DFT results

Cu2CdSnSe3S (Cm) was studied in r2SCAN meta-GGA, where its energy of formation equals -0.5 eV/atom. Ca5Au4 (P21/c) was studied in r2SCAN+rVV10, where its energy of formation equals -0.8 eV/atom.